compound  method  result
reaction of HF with the F2Si unit of an F-terminated Si2O2 ring  MP2 (PySCF, basis: jun-cc-pV(Q+d)Z)  reaction barrier height ΔE‡ 0.470 eV
reaction in which (H3C)3Si–OCF3 eliminates COF2  OrbMol (a learned potential, on PBE0 structures)  reaction barrier height ΔE‡ 1.518 eV; energy of reaction 0.031 eV
reaction in which F3Si–CH2CHF2 eliminates CH2CHF  CCSD(T) (Psi4, jul-cc-pV(D+d)Z)  reaction barrier height ΔE‡ 1.345 eV